{"formula": "VAl2B2O7", "sg": "R32", "xc": "hybrid DFT (HSE06)", "calculated widest gap near the Fermi level [eV]": 3.556, "calculated gap between filled and empty levels [eV]": 3.556, "largest spin moment on one atom [μB]": 2.486}
{"formula": "γ-dimagnesium silicate", "case": "molybdenum replacing magnesium, 1 in every 16 substituted", "xc": "HISS", "remark": "doubtful", "calculated widest gap near the Fermi level [eV]": 3.906, "experiment": "undoped Mg2SiO4 (forsterite, olivine, Pnma): band gap 8.8 eV (approximate)"}
{"formula": "KLi2As", "sg": "R-3m", "case": "neutral Li vacancy, 52-atom cell", "xc": "r2SCAN+rVV10", "calculated widest gap near the Fermi level [eV]": 0.843, "calculated gap between filled and empty levels [eV]": 0.000}
{"formula": "Cd6MgSe3Te4", "sg": "R3m, no. 160", "case": "bismuth replacing cadmium (site 5 of 6), 1 in every 18 substituted", "xc": "r2SCAN+D4", "calculated widest gap near the Fermi level [eV]": 0.460, "calculated gap between filled and empty levels [eV]": 0.059}
{"formula": "NpNa4O5", "sg": "I4/m, no. 87", "xc": "TPSSh", "remark": "doubtful", "calculated widest gap near the Fermi level [eV]": 2.968}
{"formula": "VCsCl6", "sg": "F-43m, no. 216", "case": "molybdenum replacing vanadium, 1 in every 4 substituted", "xc": "DD-PBE0", "remark": "doubtful", "calculated widest gap near the Fermi level [eV]": 2.531, "calculated gap between filled and empty levels [eV]": 2.531}
{"formula": "InGaAlAs3", "sg": "P3m1", "case": "neutral As vacancy (next to 3 Al and 1 In), 24-atom cell", "xc": "M06-2X", "remark": "doubtful", "calculated widest gap near the Fermi level [eV]": 0.513, "calculated gap between filled and empty levels [eV]": 0.000, "net spin moment of the cell [μB]": 0.500, "largest spin moment on one atom [μB]": 0.047}
{"formula": "Al2InP2As", "sg": "Cm, no. 8", "case": "neutral vacancy on the aluminum sublattice (next to 2 As and 2 P), calculated in a cell of 36 atoms", "xc": "sX-LDA", "remark": "doubtful: the moment doesn't fit the electron count, so bands are partly filled on this k-mesh", "calculated widest gap near the Fermi level [eV]": 0.864, "calculated gap between filled and empty levels [eV]": 0.000, "net spin moment of the cell [μB]": 1.999, "largest spin moment on one atom [μB]": 0.339}